Computed values

r2SCAN meta-GGA predicts that S incorporated on the As sublattice (site 2 of 2) in monoclinic Hg$_2$Ge$_2$PAs$_3$ (space group No. 5) (S doping level: 8.33%) has a calculated gap between filled and empty levels of 0.000 eV. r²SCAN+SOC predicts that a neutral Pt-on-Zn antisite (8-fold site) in tetragonal Mg$_5$PtZn$_4$ (space group No. 123) (pure-element reservoirs, 40-atom supercell) (remark: doubtful: it includes the strain energy of another functional's geometry) has a defect formation energy of -1.75 eV. HSE06 hybrid DFT predicts that a neutral N vacancy (site 4 of 4) in rhombohedral Ti$_4$NbCN$_4$ (space group No. 160) (40 atoms/cell) has a density of states within about 0.4 eV of the Fermi level of 0.317 states/eV per atom. r2SCAN meta-GGA gives a (110)-oriented surface of tetragonal Fe$_5$AlSi$_4$ (space group No. 123) (7.8 Å thin film) (remark: doubtful: it includes the strain energy of another functional's geometry) a surface energy of 2.29 J/m².